According to HSE06, the (100) surface plane of Y3GeTe2 (space group Immm, orthorhombic) (8.4 Å slab) (remark: doubtful: it includes the strain energy of another functional's geometry) has a surface energy σ of 1.1 J/m2.
According to HSE06, the (100) surface of La2Ni2Ga (space group Cmmm) (7.9 Å film) (remark: doubtful: it includes the strain energy of another functional's geometry) has a surface energy σ of 1.1 J/m2.
According to MACE-MPA-0 (machine-learned potential), the (010) surface plane of KCNS (space group Pbcm, orthorhombic) (13.1 Å slab) has a surface energy σ of 0.2 J/m2.
According to r²SCAN, the (11-20) surface of Y2TeS (space group R3m) (7.9 Å film) has a surface energy σ of 1.0 J/m2.
According to PBEsol, the (10-10) surface plane of CoPt3 (space group R-3m, rhombohedral) (7.8 Å slab) has a surface energy σ of 2.3 J/m2.
At the PBEsol level, the (110) surface plane of Zr2Zn3 (space group Fdd2, orthorhombic) (7.7 Å slab) shows a surface energy σ of 1.9 J/m2.
At the r²SCAN level, the (100) surface plane of MgTiIrPt (space group I-4m2, tetragonal) (10.3 Å slab) shows a surface energy σ of 2.1 J/m2.
According to BEEF-vdW, the (110) surface plane of Pt2Au (space group I4/mmm, tetragonal) (9.9 Å slab) (remark: doubtful: it includes the strain energy of another functional's geometry) has a surface energy σ of 1.5 J/m2.
At the PBEsol level, the (11-20) surface plane of Ni2In2Bi (space group P3m1, trigonal) (8.8 Å slab) shows a surface energy σ of 0.7 J/m2.
According to r2SCAN+rVV10, the (001) surface of Pb2O3 (space group Pnma) (5.9 Å film) has a surface energy σ of 0.6 J/m2.
At the HSE06 level, the (101) surface plane of Hf2Ge (space group I4/mcm, tetragonal) (4.1 Å slab) (remark: doubtful: it includes the strain energy of another functional's geometry) shows a surface energy σ of 2.1 J/m2.
According to r²SCAN, the (010) surface of La2CoAg (space group P21/m) (6.7 Å film) has a surface energy σ of 0.7 J/m2.
According to HSE06, the (010) surface of Ba2PtSi (space group Amm2) (7.5 Å film) (remark: doubtful: it includes the strain energy of another functional's geometry) has a surface energy σ of 0.7 J/m2.
At the PET-OMAD-S (machine-learned potential) level, the (100) surface plane of TiPd2Au4 (space group C2/m, monoclinic) (4.5 Å slab) shows a surface energy σ of 1.6 J/m2.
At the r²SCAN level, the (100) surface plane of YAgSSe (space group P2_1, monoclinic) (12.5 Å slab) shows a surface energy σ of 0.6 J/m2.
At the MACE-MPA-0 (machine-learned potential) level, the (010) surface plane of TiFeSi (space group Pnma, orthorhombic) (7.7 Å slab) shows a surface energy σ of 2.5 J/m2.